Calculations on the F-Mg pair ($\mathrm{F_{O}}$–$\mathrm{Mg_{In}}$) in bixbyite diindium trioxide (charge +1, spin 1/2, on the In site with 6 O at a mean 2.18 Å, about C1 symmetry, nucleus: In with 5 O at 2.08 to 2.19 Å, 2.57 Å from the atom with the most spin) with r2SCAN on HSE06 geometries (remark: the isotropic part lacks core polarization) yield an isotropic ¹¹⁵In hyperfine coupling a of -215 MHz and an axial ¹¹⁵In hyperfine coupling b (A∥ = a + 2b) of 1.18 MHz.
Calculations on the Hf-vacancy pair ($\mathrm{Hf_{In}}$–$\mathrm{Vac_{Ga}}$) in InGaZnO$_{4}$ (indium gallium zinc oxide) (No. 10) (Ga and Zn ordered in rows, charge -1, spin 1/2, on the In site with 6 O at a mean 2.19 Å, about C1 symmetry, nucleus: In with 6 O at 2.13 to 2.22 Å, 4.87 Å from the atom with the most spin) with PBEsol on HSE06 geometries (remark: the isotropic part lacks core polarization) yield an isotropic ¹¹⁵In hyperfine coupling a of -10.2 MHz and an axial ¹¹⁵In hyperfine coupling b (A∥ = a + 2b) of 0.42 MHz.